Simulation summary

Sr3CaGe2S8 (C2)
functional: r2SCAN0
remark: doubtful: it includes the strain energy of another functional's geometry
energy of mixing ΔE_mix (reference states: Ca2GeS4 and Sr2GeS4, both in space group Fddd): 2.727 meV atom⁻¹